CaTiO₃(010) [Pnma]/MgS(100) [Fm3̄m] stack; r²SCAN+rVV10; work of interfacial separation: 1.53 J/m2; minimum interfacial distance: 2.20 Å; potential step due to the interface dipole: -2.75 eV
Fm-3m NaBr(110) on I-42d CuAlTe2(110); r²SCAN+rVV10; work of interfacial separation: 0.576 J/m2; minimum interfacial distance: 2.48 Å; potential step due to the interface dipole: -1.53 eV
GeTe(111) [Fm3̄m]/Zn₂SiO₄(213̄1) [R3̄] stack; r²SCAN+rVV10; work of interfacial separation: 0.984 J/m2; minimum interfacial distance: 1.88 Å; potential step due to the interface dipole: -0.311 eV
Fe(110) on Ta-ended TaN(10−11) (tungsten carbide structure); r²SCAN+rVV10; work of separation (WoS): 4.53 J/m2; work of adhesion (capped at twice the metal surface energy): 4.53 J/m2; angle of contact: 53.4 °; interface distance d_int: 2.18 Å
NiSi₂(111) [Fm3̄m]/SiO₂(101) [I4̄2d] stack; r²SCAN+rVV10 (remark: this method failed a lab check: work of separation); work of interfacial separation: 0.821 J/m2
NaBr(100) [Fm3̄m]/Cs₂O(0001) [R3̄m] stack; r²SCAN+rVV10; work of interfacial separation: 0.162 J/m2; minimum interfacial distance: 3.77 Å; potential step due to the interface dipole: 0.226 eV
TiC(100) [Fm3̄m]/MoTe₂(001) [P2₁/m] stack; r²SCAN+rVV10; work of interfacial separation: 0.579 J/m2; minimum interfacial distance: 2.87 Å; junction contact potential: -0.185 eV
NaBr(100) [Fm3̄m]/TlI(001) [Cmcm] stack; r²SCAN+rVV10; work of interfacial separation: 0.269 J/m2; minimum interfacial distance: 3.18 Å; potential step due to the interface dipole: -0.132 eV
BaAl₂Te₄(100) [P4/nbm]/KCl(100) [Fm3̄m] stack; r²SCAN+rVV10; work of interfacial separation: 0.171 J/m2; minimum interfacial distance: 3.15 Å; potential step due to the interface dipole: 0.941 eV
F-43m TbNiSb(110) on F-43m AlP(110); r²SCAN+rVV10; work of interfacial separation: 1.47 J/m2; minimum interfacial distance: 2.34 Å; potential step due to the interface dipole: -1.10 eV
VB(010) [Cmcm]/V₂B₃(010) [Cmcm] stack, lattice match 2; r²SCAN+rVV10; work of interfacial separation: 8.45 J/m2; minimum interfacial distance: 2.30 Å; junction contact potential: -0.154 eV
CaZrO₃(100) [Pnma]/Cu₂WS₄(001) [I4̄2m] stack; r²SCAN+rVV10; work of interfacial separation: 0.348 J/m2; minimum interfacial distance: 2.88 Å; potential step due to the interface dipole: 0.158 eV